We ran r2SCAN+rVV10 on the reaction O-H* + Ga(NMe2)3 → O-Ga(NMe2)2* + HNMe2 (first ligand exchange) on hydroxylated β-Ga2O3(010), with 5.8 terminal OH and 5.8 bridging OH per nm² (1.37 nm² cell) (remark: the saddle covers only a later part of the step) and found that its TS distance between the H and N atoms that become bonded is 1.02 Å, its TS distance between the Ga and O atoms that become bonded is 2.67 Å, its d(O–H) at the TS (bond cleaved) is 2.16 Å, its d(Ga–N) at the TS (bond cleaved) is 2.07 Å and its νi(TS), lower bound is 57 cm⁻¹.

When the reaction O-H* + Ta(NMe2)5 → O-Ta(NMe2)4* + HNMe2 (first ligand exchange) on mixed OH- and H-terminated Ge(100)-(2×1), one of each on every dimer, OH all on one side of the dimer row (surface supercell of 1.28 nm²) is calculated with r2SCAN+rVV10, the TS distance between the H and N atoms that become bonded is 1.49 Å, the TS distance between the Ta and O atoms that become bonded is 2.31 Å, the d(O–H) at the TS (bond cleaved) is 1.09 Å, the d(Ta–N) at the TS (bond cleaved) is 2.18 Å and the νi(TS), lower bound is 351 cm⁻¹.